Simulation summary

r2SCAN meta-GGA predicts that an As<sub>Ga</sub> center in β-Ga<sub>2</sub>O<sub>3</sub> (charge +2, on the Ga site with 4 O at 1.84 to 1.87 Å) (remark: such values missed their lab check, which had only other elements) has a ΔE<sub>B</sub>(Ga 2p) relative to the perfect crystal (initial state, mean of 2 atoms 3.1 Å from the defect centre) of 1.02 eV, a defect-induced change in the 2p binding energy of one gallium atom 3.3 Å from the center of the defect (initial-state model, relative to the perfect crystal) of 0.72 eV and a ΔE<sub>B</sub>(Ga 2p) relative to the perfect crystal (initial state, mean of 2 atoms 3.4 Å from the defect centre) of 0.85 eV.

r2SCAN meta-GGA gives a Pt<sub>i</sub> center in wurtzite GaN (charge 0) (remark: such values missed their lab check, which had only other elements) a defect-induced change in the 2p binding energy of one gallium atom 2.2 Å from the center of the defect (initial-state model, relative to the perfect crystal) of 0.91 eV, a ΔE<sub>B</sub>(Ga 2p) relative to the perfect crystal (initial state, mean of 2 atoms 2.5 Å from the defect centre) of -0.03 eV, a ΔE<sub>B</sub>(Ga 2p) relative to the perfect crystal (initial state, mean of 2 atoms 2.6 Å from the defect centre) of -0.14 eV, a defect-induced change in the 2p binding energy of one gallium atom 3.1 Å from the center of the defect (initial-state model, relative to the perfect crystal) of -0.07 eV, a defect-induced change in the 2p binding energy of one gallium atom 3.7 Å from the center of the defect (initial-state model, relative to the perfect crystal) of 0.21 eV and a defect-induced change in the 2p binding energy of one gallium atom 4.6 Å from the center of the defect (initial-state model, relative to the perfect crystal) of 0.21 eV.

r2SCAN meta-GGA predicts that the H<sub>i</sub>-V<sub>As</sub> complex in zinc-blende GaAs (charge +2) (remark: such values missed their lab check, which had only other elements; one k-point can split like atoms by about 0.3 eV) has a defect-induced change in the 2p binding energy of one gallium atom 2.0 Å from the center of the defect (initial-state model, relative to the perfect crystal) of 0.15 eV, a ΔE<sub>B</sub>(Ga 2p) relative to the perfect crystal (initial state, mean of 2 atoms 3.0 Å from the defect centre) of 1.08 eV and a defect-induced change in the 2p binding energy of one gallium atom 3.1 Å from the center of the defect (initial-state model, relative to the perfect crystal) of 1.12 eV.